Computed values

Formula & Space group & Functional & Re(ε) at 633 nm & Imaginary permittivity ε″ at 633 nm \\
\hline
Y₄Ni₃Pt & Pmm2 & r2SCAN & -4.0 & 19 \\